Simulation summary

1. Al4TeSeS2 (P3m1), at 6 GPa: PBEsol+D3(BJ)+SOC lowest zone-centre optic mode frequency (negative when imaginary) 41.86 cm^-1
2. ordered ZnS0.5Se0.5 (P3m1, trigonal), -1% (0001) biaxial strain: LDA lowest zone-centre optic mode frequency (negative when imaginary) 53.92 cm^-1
3. MoSSe, 2D sheet: PBEsol lowest zone-centre optic mode frequency (negative when imaginary) 122.8 cm^-1
4. potassium triselenide (K2Se3) (Cmc21, orthorhombic), -2% (010) biaxial strain: LDA lowest zone-centre optic mode frequency (negative when imaginary) 62.07 cm^-1
5. zinc germanium nitride (ZnGeN2) (R3m, rhombohedral), pressure: 12 GPa: PW91 lowest zone-centre optic mode frequency (negative when imaginary) 111.6 cm^-1
6. ordered W0.5Mo0.5Se2 (P-6m2, hexagonal), +1.5% (0001) biaxial strain: PBE+D3(BJ) lowest zone-centre optic mode frequency (negative when imaginary) 27.82 cm^-1
7. cristobalite-type BPO4 (I-4): MACE-MPA-0 (machine-learned potential) lowest zone-centre optic mode frequency (negative when imaginary) 207.5 cm^-1
8. Ru6GeSn (R-3m): PET-OMat-S (machine-learned potential) lowest zone-centre optic mode frequency (negative when imaginary) 71.09 cm^-1